crystal, space group, case, functional, remark, result
α-quartz silica, -, "Au in an interstitial position (Au(i)), charge +2, spin 1/2, about C2 symmetry, nucleus: Si with 4 O at 1.59 to 1.66 Å, 3.33 Å from the atom with the most spin, mean of 2 alike", r2SCAN on HSE06 geometries, -, atomic spin population (Voronoi partitioning) -0.001 electrons
zinc-blende SiGe, F-43m, "interstitial B, an ordered alloy, charge 0, spin 1/2, about Cs symmetry, nucleus: Si with 4 Ge at 2.32 to 2.41 Å, 2.32 Å from the atom with the most spin, mean of 2 alike", DD-PBE0 on HSE06 geometries, this charge is never the stable one, atomic spin population (Voronoi partitioning) 0.036 electrons
beta-silicon nitride, P63/m, "N-site vacancy (VN), charge -2, spin 1/2, on the N site with 3 Si at a mean 1.74 Å, about Cs symmetry, nucleus: Si with 3 N at 1.83 to 1.91 Å and 2 Si at 2.47 Å, with the most spin", HSE, -, atomic spin population (Voronoi partitioning) 0.234 electrons; s-orbital spin population in the atom's PAW sphere 0.057 electrons; integrated p spin density inside the atomic PAW sphere 0.048 electrons; d-projected spin magnetization within the atom's PAW sphere 0.015 electrons
4H-silicon carbide, P63mc, "N-C pair (N(i)–C(i)), 4H polytype, charge 0, spin 1/2, about C1 symmetry, nucleus: Si with 4 C at 1.85 to 1.91 Å, 2.44 Å from the atom with the most spin, mean of 2 alike", r2SCAN on HSE06 geometries, this charge is never the stable one, atomic spin population (Voronoi partitioning) 0.031 electrons
IGZO, P2/m, "vacancy-Sn pair (VZn–SnGa), Ga and Zn ordered in rows, charge 0, spin 1/2, about C1 symmetry, nucleus: O with 1 Zn at 2.01 Å and 3 In at 2.14 to 2.18 Å, 2.72 Å from the atom with the most spin", r2SCAN on HSE06 geometries, this charge is never the stable one, atomic spin population (Voronoi partitioning) 0.070 electrons
baddeleyite-type hafnia, -, "vacancy-Mg pair (VO–MgHf), charge -1, spin 1/2, on the O site with 3 Hf at a mean 2.08 Å, about C1 symmetry, nucleus: Hf with 6 O at 2.03 to 2.23 Å, with the most spin", DD-PBE0 on HSE06 geometries, -, atomic spin population (Voronoi partitioning) 0.338 electrons
diamond cubic Si, Fd-3m, "interstitial As, charge 0, spin 1/2, about Cs symmetry, nucleus: Si with 4 Si at 2.36 to 2.39 Å, 3.04 Å from the atom with the most spin, mean of 2 alike", r2SCAN on HSE06 geometries, -, atomic spin population (Voronoi partitioning) 0.021 electrons
HZO, Pc, "oxygen–hafnium divacancy (VO–VHf), polar orthorhombic phase, Hf and Zr in alternate (001) planes, charge -1, spin 1/2, on the O site with 2 Hf and 1 Zr at a mean 2.11 Å, about C1 symmetry, nucleus: Hf with 8 O at 2.05 to 2.70 Å, 2.7 Å from the atom with the most spin", HSE, this charge is never the stable one, atomic spin population (Voronoi partitioning) -0.008 electrons; integrated p spin density inside the atomic PAW sphere -0.001 electrons; d-projected spin magnetization within the atom's PAW sphere -0.007 electrons
Si2N2O, Cmc21, "Sb on Si's site, charge 0, spin 1/2, about C1 symmetry, nucleus: Si with 1 O at 1.63 Å and 3 N at 1.69 to 1.72 Å, 3.07 Å from the atom with the most spin", r2SCAN on HSE06 geometries, -, atomic spin population (Voronoi partitioning) 0.004 electrons
zinc-blende InP, F-43m, "vacancy of In, charge -1, spin 1, about C2v symmetry, nucleus: In with 4 P at 2.55 to 2.57 Å, 2.56 Å from the atom with the most spin, mean of 6 alike", r2SCAN on HSE06 geometries, "a lower, rearranged state exists; the ground state is unsure", atomic spin population (Voronoi partitioning) 0.003 electrons
β-gallium(III) oxide, -, "substitutional P on the O site (PO), charge 0, spin 1/2, on the O site with 3 Ga at a mean 1.91 Å, about Cs symmetry, nucleus: P with 3 Ga at 2.20 to 2.28 Å, part of the defect and with the most spin", DD-PBE0 on HSE06 geometries, this charge is never the stable one, atomic spin population (Voronoi partitioning) 0.669 electrons
hafnon (hafnium silicate), -, "oxygen divacancy (VO–VO), charge -1, spin 1/2, about C1 symmetry, nucleus: Hf with 6 O at 2.13 to 2.58 Å, with the most spin", HSE, this charge is never the stable one, atomic spin population (Voronoi partitioning) 0.344 electrons; s-orbital spin population in the atom's PAW sphere 0.002 electrons; integrated p spin density inside the atomic PAW sphere 0.002 electrons; d-projected spin magnetization within the atom's PAW sphere 0.266 electrons